Task: estimate the r2SCAN meta-GGA result for orthorhombic AuNCO (Cmcm) (remark: doubtful: two programs disagree under PBEsol).
Answer: b-axis lattice constant 13.86 angstrom